Calculated properties

formula & symmetry & system & method & remark & result \\
\hline
phosphosilicate glass (PSG) with P:Si = 1:8 (Si$_{32}$P$_{4}$O$_{74}$ model) & - & reaction Si-O + HCl → Si-Cl + H-O of one molecule with one Si-O bond, at one 1.61 Å bond picked as typical, with the attacked Si bonded to 4 O, and the leaving O to 2 Si at an angle of 158° to the bond & r2SCAN+rVV10 & this method missed its lab check on reaction energies; the glass is a bond-switching model & ΔE$_{rxn}$ (vs. free molecule + empty glass, negative = favourable) 0.48 eV \\
slab model of the orthorhombic Pca21 Hf$_{0.5}$Zr$_{0.5}$O$_{2}$ (110) surface (free-standing, 8 cation layers) & - & polar axis c, Hf and Zr in alternate planes, with 1 H2O taken up on each face per 37 Å² cell & PBEsol on r2SCAN+rVV10 geometries & not checked against measurements & energy with respect to the bulk monoclinic (P21/c) phase and isolated H$_{2}$O at 0 K 265.6 meV per cation; bulk energy of the parent phase with respect to monoclinic P21/c bulk 55.8 meV per cation \\
AlAs (aluminum arsenide) & F$\bar{4}$3m & (111) coherent twin boundary, a rotation twin, with 2×10²⁰ free holes per cm³ & r²SCAN & not checked against measurements & planar fault energy 11.5 mJ/m² \\
Cu (copper) & Fm$\bar{3}$m & interstitial oxygen atom paired with a substitutional sulfur atom on the copper site, 108-site supercell & r²SCAN & not checked against measurements; only an order of magnitude, with no vibrational entropy & base-10 logarithm of the mass-action constant for pair formation at 100 °C (dilute solution, concentrations per host atom) 4.4; base-10 logarithm of the mass-action constant for pair formation at 400 °C (dilute solution, concentrations per host atom) 3.0 \\
selenium–xenon neutral-atom pair in isolation & - & lowest electronic state found, relative to the separate atoms & scalar-relativistic Hartree-Fock & not checked against measurements & interaction energy at a separation of 0.7 Å 918.9 eV; interaction energy at a separation of 0.8 Å 562.0 eV; interaction energy at a separation of 0.9 Å 352.6 eV; interaction energy at a separation of 1 Å 230.6 eV; interaction energy at a separation of 1.1 Å 156.1 eV; interaction energy at a separation of 1.2 Å 107.7 eV \\
the reaction MoCl4(g) + 2 H2(g) → Mo(s) + 4 HCl(g) & - & - & r2SCAN+rVV10//rev-vdW-DF2 & this method missed its lab check, putting depositions too far uphill & reaction energy without zero-point or thermal corrections 0.83 eV; Δ$_{r}$G at 200 °C, p$_{i}$ = 1 bar for every gas 0.26 eV; Δ$_{r}$G at 300 °C, p$_{i}$ = 1 bar for every gas 0.14 eV; Δ$_{r}$G at 400 °C, p$_{i}$ = 1 bar for every gas 0.01 eV \\
Zr in place of one Al atom in the top plane of the Al/Sc-terminated Al3Sc(111) surface & - & - & rev-vdW-DF2 & this method missed its lab check on pure metals & formation energy of substitutional Zr on the Al site (referenced to the elemental solids) 0.87 eV; segregation energy relative to the equivalent site 4.9 Å below the surface (negative if this site is favored) -0.22 eV \\
Ir (iridium) & Fm$\bar{3}$m & freestanding 0.89-nm-thick (111)-oriented thin film, 4 atomic layers & RPBE on rescaled r2SCAN geometries & not checked against measurements & formation energy per atom relative to the parent bulk crystal at 0 K 0.416 eV per atom; energy relative to bulk, normalised to the nominal surface area (T = 0 K) 2.04 J/m^2 \\
single C-for-Ta substitution 0.6 Å deep in the N-terminated ε-TaN(10$\bar{1}$1) slab & - & C relaxes off the site & BEEF-vdW on rescaled rev-vdW-DF2 geometries & the same calculation in rev-vdW-DF2 missed its lab check on pure metals; reference state: metastable, as a structure with a displaced host atom lies over 1 eV lower & segregation energy relative to the equivalent site 3.7 Å below the surface (negative if this site is favored) -4.67 eV \\
complex of added hydrogen and a trivalent silicon center (back-bonded to three C) near the interface in SiO$_{2}$-covered 4H-SiC(11$\bar{2}$0) & - & 0.8 Å into the 4H-SiC from interface 1 & HISS & one site in one model; a lower structure may be missing; the same calculation in HSE06 missed its lab check & passivation energy (negative if exothermic) relative to molecular H$_{2}$, for E$_{F}$ at the 4H-SiC mid-gap -1.68 eV \\
reaction Me-amd* → CH3CNCH3* + CH3N* on Ni/Si-terminated NiSi(111) & - & Me-amd: N,N'-dimethylacetamidinate & rev-vdW-DF2 & - & r(N···C) of the scissile bond in the transition structure 1.89 angstrom; ν‡ (magnitude of the imaginary frequency, fixed slab) 236 cm⁻¹; net atomic Bader charges summed over the adsorbate in the transition state -2.14 e; change in forward activation energy on including zero-point energy -0.10 eV \\
Al2O3 & - & recoiling Al atom, corundum structure, bonded to 6 O, 190-atom cell at 0 K, kicked about 3° off [0001], 46° from pointing at a bonded neighbour, on a line that passes 0.1 Å from the Al atom 2.6 Å ahead & r2SCAN molecular dynamics & not checked against measurements & stored energy of the relaxed damage for a recoil energy of 27.1 eV 2.30 eV; stored energy of the relaxed damage for a recoil energy of 29.7 eV 2.30 eV; stored energy of the relaxed damage for a recoil energy of 35.7 eV 2.30 eV; stored energy of the relaxed damage for a recoil energy of 42.8 eV 3.71 eV; stored energy of the relaxed damage for a recoil energy of 46.9 eV 6.81 eV; stored energy of the relaxed damage for a recoil energy of 51.4 eV 8.09 eV \\
loss of one O atom from adsorbed CH$_{3}$CO to the Ni(111) surface, leaving CH$_{3}$C* and O* & - & - & RPBE//rev-vdW-DF2 & not checked against measurements & reaction energy relative to isolated adsorbed species, without coadsorbate interactions -0.42 eV \\
HCHO adsorbate on Co(0001) & - & - & r2SCAN+rVV10//rev-vdW-DF2 & the same calculation in rev-vdW-DF2 missed its lab check on binding energies & adsorption Gibbs free energy ΔG$_{ads}$(T, p) at T = 200 °C and p = 10 Pa, harmonic approximation -0.09 eV; adsorption Gibbs free energy ΔG$_{ads}$(T, p) at T = 300 °C and p = 10 Pa, harmonic approximation 0.17 eV; adsorption Gibbs free energy ΔG$_{ads}$(T, p) at T = 400 °C and p = 10 Pa, harmonic approximation 0.42 eV \\
HfCl4 adsorbed on bare W(110) & - & coverage 0.88 per nm², intact & vdW-DF2 & the same calculation in r2SCAN+rVV10 missed its lab check & adsorption energy E$_{ads}$ (negative = exothermic) -1.67 eV \\
tetragonal Nb$_{5}$Ge$_{3}$ & - & r2SCAN structure & r2SCAN + Boltzmann transport with a constant mean free path & this method missed its lab check; the bands' parts of the mean Hall coefficient nearly cancel, so unequal scattering could change even its sign & normal Hall coefficient at 295 K (low field along a, negative for n-type conduction) -4.49 ×10⁻¹⁰ m³/C; weak-field ordinary Hall constant at 295 K for a c-axis field (positive if hole-like) -3.25 ×10⁻¹⁰ m³/C; ordinary R$_{H}$ at 295 K (low-field limit, directional average, negative if electron-like) -4.08 ×10⁻¹⁰ m³/C \\